First-principles data

## SrCaZn2Si2 (space group P-3m1, No. 164), neutral Ca-on-Zn antisite defect, 24-atom cell, μi = μi(pure element)
r²SCAN+SOC results
E_f: 1.89 eV

## SrAs (space group P-6m2, No. 187), neutral vacant Sr site (site 1 of 2), As-rich case, periodic cell with 32 atoms
r²SCAN+D3(BJ) results
E_f: 2.00 eV

## Nb3Mo13 (space group Amm2, No. 38), neutral C in an interstitial position, Mo-rich case, periodic cell with 32 atoms
DFT-PBEsol results
E_f: 1.14 eV

## Hf2Ta2C3N (space group Pmmm), neutral C-on-N antisite, 32-atom cell, from the pure elements
DFT-r2SCAN results
E_f: 1.15 eV

## SiBi3O7 (space group P63, No. 173), neutral vacant O site (1-fold site), 44-atom cell, μi = μi(pure element)
r²SCAN+rVV10 results
E_f: 2.21 eV

## HfGe5N8 (space group R-3m), neutral H interstitial, 28-atom cell, from the pure elements
AM05 results
remark: doubtful: it includes the strain energy of another functional's geometry
E_f: 0.98 eV

## Co3Ag2Al3 (space group C2), neutral Al-on-Ag antisite (next to 2 Ag, 5 Al and 5 Co), 32-atom cell, from the pure elements
PET-OMat-S (machine-learned potential) results
E_f: -1.07 eV

## YAlSn2 (space group P4/mmm, No. 123), neutral Al-on-Sn antisite defect, 32-atom cell, μi = μi(pure element)
OFR2 results
remark: doubtful: it includes the strain energy of another functional's geometry
E_f: 0.15 eV